Simulation summary

* Hf1 Ir1 Mn1 Zr1 (space group F-43m, cubic): DFT (r2SCAN) average QTAIM charge of Hf 1.53 e, average QTAIM charge of Zr 1.56 e, average QTAIM charge of Mn -0.61 e, average QTAIM charge of Ir -2.47 e
* Au3 Sn2 Yb2 (space group R-3m, rhombohedral): DFT (r2SCAN) average QTAIM charge of Yb 1.47 e, average QTAIM charge of Au -1.05 e, average QTAIM charge of Sn 0.10 e
* C20H14Br2O2 (space group P-1, triclinic): r²SCAN+rVV10 average QTAIM charge of C 0.09 e, average QTAIM charge of H 0.05 e, average QTAIM charge of O -1.13 e, average QTAIM charge of Br -0.10 e
* TeO2 (space group Ima2): DFT (r2SCAN) average QTAIM charge of Te 2.45 e, average QTAIM charge of O -1.22 e
* Ca5 Cu4 Mg1 (space group C2/m, monoclinic): DFT (r2SCAN) average QTAIM charge of Ca 1.05 e, average QTAIM charge of Mg 1.29 e, average QTAIM charge of Cu -1.64 e
* Al1 Bi2 Cs2 Li1 (space group Ibam, orthorhombic): r²SCAN+rVV10 average QTAIM charge of Cs 0.67 e, average QTAIM charge of Li 0.87 e, average QTAIM charge of Al 1.34 e, average QTAIM charge of Bi -1.77 e
* Ag4Br2Cl5 (space group P-1): r²SCAN+rVV10 average QTAIM charge of Ag 0.72 e, average QTAIM charge of Br -0.24 e, average QTAIM charge of Cl -0.48 e
* Co2 Ti3 Zn1 (space group P4/mmm, tetragonal): DFT (r2SCAN) average QTAIM charge of Ti 1.24 e, average QTAIM charge of Co -1.35 e, average QTAIM charge of Zn -1.03 e
* N6 Np1 Sr2 U1 (space group C2/m, monoclinic): DFT (r2SCAN) average QTAIM charge of Sr 1.57 e, average QTAIM charge of U 2.50 e, average QTAIM charge of Np 2.41 e, average QTAIM charge of N -1.34 e
* Al1 Fe3 (space group Pm-3n, cubic): DFT (r2SCAN) average QTAIM charge of Fe -0.45 e, average QTAIM charge of Al 1.34 e
* Fe1 Pt1 Sn2 Ta2 (space group I-42d, tetragonal): DFT (r2SCAN) average QTAIM charge of Ta 1.27 e, average QTAIM charge of Fe -0.93 e, average QTAIM charge of Pt -1.87 e, average QTAIM charge of Sn 0.13 e
* Co1 Nb1 Rb1 Se3 (space group P21/m, monoclinic): DFT (r2SCAN) average QTAIM charge of Rb 0.81 e, average QTAIM charge of Co 0.39 e, average QTAIM charge of Nb 1.62 e, average QTAIM charge of Se -0.94 e
* alpha-NaMnO2 (space group C2/m, monoclinic): r²SCAN+U average QTAIM charge of Na 0.87 e, average QTAIM charge of Mn 1.77 e, average QTAIM charge of O -1.32 e
* Sr2N (space group R-3m): r²SCAN+rVV10 average QTAIM charge of Sr 1.00 e, average QTAIM charge of N -2.01 e
* Al1 C1 Sm3 (space group Pm-3m, cubic): DFT (r2SCAN) average QTAIM charge of Sm 1.37 e, average QTAIM charge of Al -2.02 e, average QTAIM charge of C -2.09 e
* Ba2 Hg1 Sb2 (space group Cmc21, orthorhombic): r²SCAN+rVV10 average QTAIM charge of Ba 1.30 e, average QTAIM charge of Hg -0.33 e, average QTAIM charge of Sb -1.14 e
* Ag1 Cl8 H2 Sb1 (space group C2/m, monoclinic): r²SCAN+rVV10 average QTAIM charge of Ag 0.64 e, average QTAIM charge of Sb 2.34 e, average QTAIM charge of H 0.36 e, average QTAIM charge of Cl -0.46 e
* Ge1 Ir2 Si1 Sr1 (space group I4mm, tetragonal): DFT (r2SCAN) average QTAIM charge of Sr 1.40 e, average QTAIM charge of Ir -1.19 e, average QTAIM charge of Ge 0.05 e, average QTAIM charge of Si 0.94 e
* C13H13N3O (space group Pc, monoclinic): r²SCAN+rVV10 average QTAIM charge of C 0.29 e, average QTAIM charge of H 0.12 e, average QTAIM charge of O -1.26 e, average QTAIM charge of N -1.34 e
* Se1 Te3 (space group Pmmn, orthorhombic): r²SCAN+rVV10 average QTAIM charge of Te 0.14 e, average QTAIM charge of Se -0.41 e
* Ag1 Pt1 Zn2 (space group P4/mmm, tetragonal): DFT (r2SCAN) average QTAIM charge of Pt -0.73 e, average QTAIM charge of Ag -0.22 e, average QTAIM charge of Zn 0.47 e
* K3 O8 Pt1 Tl3 (space group R-3m, rhombohedral): DFT (r2SCAN) average QTAIM charge of K 0.84 e, average QTAIM charge of Tl 1.49 e, average QTAIM charge of Pt 1.60 e, average QTAIM charge of O -1.07 e
* Bi4 Ca2 Zn3 (space group Cmce, orthorhombic): r²SCAN+rVV10 average QTAIM charge of Ca 1.40 e, average QTAIM charge of Zn 0.14 e, average QTAIM charge of Bi -0.80 e
* K2Ti2Sn2O7 (space group P-3m1): DFT (r2SCAN) average QTAIM charge of K 0.87 e, average QTAIM charge of Ti 2.23 e, average QTAIM charge of Sn 1.33 e, average QTAIM charge of O -1.27 e